Au4Sn3Sb (space group I4/mmm) was studied in BEEF-vdW, where its electronic DOS in a window of about ±0.2 eV centered on the Fermi energy equals 0.453 states/eV per atom.

Within OFR2, GaNiW6 (space group Pm-3) (+3.6% biaxial (110) strain at constant perpendicular cell length) is found to have an electronic DOS in a window of about ±0.2 eV centered on the Fermi energy of 0.635 states/eV per atom.

Fe4ScSrGe4 (space group C2/m) was studied in PBEsol, where its electronic DOS in a window of about ±0.2 eV centered on the Fermi energy equals 0.981 states/eV per atom, its spin polarization ratio near the Fermi energy equals -52.47 % and its largest local magnetic moment (spin contribution) equals 1.220 μB.

Within PBEsol, Rh3Co2Ru3 (space group Pmm2) (shear strain of +4.5% between the [010] and [001] directions) is found to have an electronic DOS in a window of about ±0.2 eV centered on the Fermi energy of 1.225 states/eV per atom, a spin polarization ratio near the Fermi energy of 3.42 %, a largest local magnetic moment (spin contribution) of 1.230 μB, a strain energy per atom of 8.096 meV atom⁻¹ and a tangential stress of 4.579 GPa.